First-principles data

r2SCAN run on nickel monosilicide (Pnma, No. 62), free-standing (001) slab, 1.11 nm thick,, 16 atomic layers, Si termination top and bottom, bulk-truncated d12(Si–Ni) = 0.59 Å, ordered H adatoms (5.9 nm⁻²) on the top face only (remark: not checked against measurements) finished: adsorption energy per H atom relative to ½ H₂ (negative = bound, no ZPE) = -0.55 eV